Computed values

At the DFT (PBE) level, NiRuTa₄ (100) in I422 (12.5 Å film) shows a mean nearest-neighbor separation of 2.586 angstrom, a slab thickness between the outermost nuclei of 10.59 angstrom and a minimum interatomic distance of 2.511 angstrom.

At the DFT (PBEsol) level, the (11-20) surface of RuCuAl4 in R-3m (4.1 Å film) shows a mean nearest-neighbor separation of 2.440 angstrom, a slab thickness between the outermost nuclei of 2.132 angstrom and a minimum interatomic distance of 2.402 angstrom.